Ta<sub>2</sub>WSi<sub>6</sub> (tantalum tungsten silicide) (space group C222, orthorhombic), (001) slab, film thickness 6.5 Å | r2SCAN | near-Fermi-level density of states (DOS, window half-width ≈ 0.2 eV) 0.727 states/eV per atom
ordered W<sub>0.4</sub>Mo<sub>0.6</sub> (space group C2/m, monoclinic) | PBE | near-Fermi-level density of states (DOS, window half-width ≈ 0.2 eV) 0.548 states/eV per atom
NbIrSi (niobium iridium silicide) (space group Pnma, orthorhombic), (001) slab, film thickness 10.9 Å | r2SCAN | near-Fermi-level density of states (DOS, window half-width ≈ 0.2 eV) 0.631 states/eV per atom
ordered Zr<sub>0.5</sub>Ti<sub>0.5</sub>Si (space group P2<sub>1</sub>/m, monoclinic) | r2SCAN | near-Fermi-level density of states (DOS, window half-width ≈ 0.2 eV) 0.271 states/eV per atom